DFT results

| Crystal | Symmetry | Functional | Remark | Result |
|---|---|---|---|---|
| Ca2GeN | Cmcm | r²SCAN | - | mass density 3.53 g/cm3; bulk modulus of elasticity 58.9 GPa |
| BaRuO4F | P-1 | r²SCAN | - | mass density 4.60 g/cm3 |
| AgGaTeS | I2_12_12_1 | r2SCAN+rVV10 | - | mass density 5.55 g/cm3 |
| MgAg2 | I4/mmm | r²SCAN | - | mass density 7.52 g/cm3 |
| TiV6Cr2 | C2/m | r²SCAN | - | mass density 6.34 g/cm3 |
| Sc4CoNi | C2/c | r²SCAN | elastically unstable | mass density 4.27 g/cm3 |
| Ce2GeAt2 | P-3m1 | r2SCAN+rVV10 | - | mass density 6.79 g/cm3; DFT+SOC formation energy -1.140 eV per atom |
| Cs3Bi2F9 | P321 | r²SCAN | - | mass density 4.67 g/cm3 |
| RhPd2In3 | P4/mmm | r²SCAN | elastically unstable | mass density 10.7 g/cm3 |
| Cu3Ni4NbO12 | Cm | r2SCAN+U | - | mass density 6.32 g/cm3 |
| In2TiF8 | C2/m | r2SCAN+U+rVV10 | - | mass density 4.26 g/cm3 |
| FeC6O2N6H8 | C2/m | r2SCAN+rVV10 | - | mass density 1.73 g/cm3 |